First-principles data

| formula | symmetry | method | result |
|---|---|---|---|
| Cu$_3$Au$_8$Al$_2$ | Cmmm, no. 65 | r²SCAN | number of electrons in occupied 3d states per Cu atom 9.8; copper 3d band centre (filled states only, Fermi level at zero) -2.51 eV; number of electrons in occupied 5d states per Au atom 9.7; gold 5d band centre (filled states only, Fermi level at zero) -4.83 eV; number of electrons in occupied 3p states per Al atom 2.5; aluminum 3p band centre (filled states only, Fermi level at zero) -4.27 eV |
| Ta$_5$NbC$_6$ | C2/m, no. 12 | r²SCAN | number of electrons in occupied 5d states per Ta atom 3.7; number of electrons in occupied 4d states per Nb atom 3.9; number of electrons in occupied 2p states per C atom 3.4; carbon 2p band centre (filled states only, Fermi level at zero) -4.96 eV |